tetragonal As1 Cu2 O4 (I41/amd), P_As center, 1 in 4
functional: r²SCAN
near-Fermi-level density of states (DOS, window half-width ≈ 0.4 eV): 0.301 states/eV per atom
spin polarization near the Fermi level: -99.52 %
total spin moment per cell: 4 μ_B
maximum site-projected spin moment: 0.400 μ_B

rhombohedral Al1 Cu2 Pt2 (R-3m), Au_Pt center, 1 in 14
functional: r²SCAN
a-axis length: 2.733 Å
unit cell dimension c: 32.14 Å
average of the 12 shortest interatomic distances from the doping site: 2.777 Å
change in average atomic volume: 0.537 %

orthorhombic Au1 Mg1 Sr1(001) surface (Pnma), 17.8 Å film
functional: r²SCAN
E_surf: 0.70 J/m²

TaPt2Ni (Pmmn), (100) surface, 8.8 Å film
functional: r2SCAN+rVV10
calculated bandgap: 0.00 eV

monoclinic Pt3 Se5 Te5 V2 (Cm)
functional: r2SCAN+rVV10
remark: doubtful: it includes the strain energy of another functional's geometry
ΔE_f: -0.50 eV/atom

monoclinic Mo1 Pt2 Se5 Te1 (Cm)
functional: CAM-B3LYP
remark: doubtful
calculated bandgap: 2.68 eV

orthorhombic As1 Li1 Sr1(010) surface (Pnma), 6.7 Å film
functional: BEEF-vdW
remark: doubtful: it includes the strain energy of another functional's geometry
E_surf: 0.70 J/m²

hexagonal Au1 Cu3 (P63/mmc), neutral Cu_Au center, 24-atom cell
functional: SCAN
remark: doubtful
near-Fermi-level density of states (DOS, window half-width ≈ 0.4 eV): 0.318 states/eV per atom

rhombohedral ordered Mg0.2Cd0.6Hg0.2Te (R3m), Bi_Te center (next to 3 Cd and 1 Mg), 1 in 20
functional: HSE
calculated energy gap between occupied and unoccupied states: 0.000 eV

rock-salt silver bromide
functional: r²SCAN
a-axis length: 5.784 Å
experiment: a = 5.774 Å (fcc)

rhombohedral Ga1 Nb3 Ru4 (R-3m), neutral Nb_Ga center, 32-atom cell, from the pure elements
functional: r²SCAN
E_form: 1.49 eV

monoclinic ordered ZrSe0.5Te1.5 (Pm), ultrathin sheet, 1 layer
functional: rev-vdW-DF2
near-Fermi-level density of states (DOS, window half-width ≈ 0.2 eV): 0.252 states/eV per atom

orthorhombic F1 O7 Ta3(010) surface (Cmmm), 10.7 Å film
functional: EV93
electron affinity χ: 2.45 eV

monoclinic ordered InAs0.5Sb0.5 (Pm), Si_Sb center (site 3 of 3), 1 in 6
functional: SevenNet-0 (machine-learned potential)
ΔE_sub: 0.74 eV

hexagonal C1 Ga1 Mn1 Ti1(10-10) surface (P63mc), 12.8 Å film
functional: GGA-PBEsol
E_surf: 2.72 J/m²

orthorhombic In6 La5 Sr1 (Immm), neutral Sr_La center (site 2 of 3), 24-atom cell, from the pure elements
functional: r2SCAN+SOC
remark: doubtful: it includes the strain energy of another functional's geometry
E_form: 0.29 eV

tetragonal Al4 Fe2 Sc1 (I4/mmm), Zn_Al center, 1 in 16
functional: r²SCAN
ΔE_sub: 0.22 eV

LaFeCoB2 (I-4m2), (100) surface, 7.3 Å film
functional: r2SCAN+rVV10
near-Fermi-level density of states (DOS, window half-width ≈ 0.2 eV): 0.558 states/eV per atom

rhombohedral Cd6 Hg1 S3 Te4 (R3m), neutral V_S center (site 3 of 3), 42-atom cell, from the pure elements
functional: r²SCAN
E_form: 2.88 eV

tetragonal Cl2 F2 Fr2 Hg1 (I4/mmm)
functional: GGA-PBEsol
ΔE_f: -1.82 eV/atom

monoclinic Ag2 Ga1 S3(010) surface (Cc), 17.9 Å film
functional: vdW-DF-cx
near-Fermi-level density of states (DOS, window half-width ≈ 0.2 eV): 0.647 states/eV per atom

hexagonal Ag1 Pt3 (P-6m2)
functional: r²SCAN
a-axis length: 2.761 Å
unit cell dimension c: 9.502 Å

K4As3PH4 (P1)
functional: PET-MAD-S 1.6 (machine-learned potential)
bulk modulus B_0: 11 GPa

cubic Ag1 Al7 (Fm-3m), Zn_Al center (next to 2 Ag and 10 Al), 1 in 28
functional: DFT-LDA
near-Fermi-level density of states (DOS, window half-width ≈ 0.4 eV): 0.382 states/eV per atom

triclinic In4 Mg5 Pd4 (P-1), neutral Pd_In center, 26-atom cell, from the pure elements
functional: MS-B86bl
remark: doubtful: it includes the strain energy of another functional's geometry
E_form: -0.17 eV

monoclinic Fe5 O8(100) surface (C2/m), 14.3 Å film
functional: r²SCAN
near-Fermi-level density of states (DOS, window half-width ≈ 0.2 eV): 0.158 states/eV per atom
spin polarization near the Fermi level: -53.79 %
maximum site-projected spin moment: 4.044 μ_B

TiPt5 (Cmmm), (100) surface, 9.7 Å film
functional: GGA-PBEsol
near-Fermi-level density of states (DOS, window half-width ≈ 0.2 eV): 0.794 states/eV per atom

Ga6 S1 Se1 Te4, ultrathin sheet
functional: GGA-PBEsol
remark: doubtful
electron affinity χ: 3.73 eV

orthorhombic Nb1 Sn1 Ti1 Zn1 (Pmmm)
functional: vdW-DF2
near-Fermi-level density of states (DOS, window half-width ≈ 0.4 eV): 0.547 states/eV per atom

HfZrO2 (P321)
functional: r²SCAN
ΔE_f: -2.85 eV/atom

orthorhombic Ag1 Pt2 Y5 (Fmmm), Co_Pt center, 1 in 8
functional: SevenNet-0 (machine-learned potential)
ΔE_sub: 2.17 eV

cubic magnesium silicide (Fm-3m), Se_Si center, 1 in 16
functional: r²SCAN
a-axis length: 6.346 Å
average of the 8 shortest interatomic distances from the doping site: 2.888 Å
change in average atomic volume: 0.390 %